Simulation summary

Within r2SCAN+rVV10, C₁₂H₁₆N₄Na in C2/c, no. 15 is found to have an EFG V_zz (Na) of 2.32 ×10²¹ V/m², an asymmetry parameter η of the Na EFG tensor of 0.06, an abs(C_Q) for Na of 5.84 MHz and a highest Na NQR frequency of 2.92 MHz.